First-principles data

Task: estimate the r2SCAN+rVV10 result for orthorhombic PbThF6 (space group Pmma).
Answer: ρ 8.03 g/cm³, energy above the convex hull of competing phases 23 meV per atom and cohesive energy (E_coh) 5.63 eV/atom

Task: estimate the r2SCAN result for orthorhombic Y3Ir8B6 (space group Fmmm).
Answer: net magnetic moment μ 0.0 μ_B/atom